DFT results

According to r2SCAN+rVV10, WF6 adsorbed on the clean α-Al2O3(1-102) surface (associative (non-dissociative) adsorption at 0.82 nm⁻²) (remark: partly dissociated, with a bond stretched by over 18%; a bond of the surface opens) has a d_min(W_ads-O_surf) of 1.96 Å, a d_min(F_ads-Al_surf) of 1.77 Å and a largest change in W-F bond length on adsorption of 0.375 Å.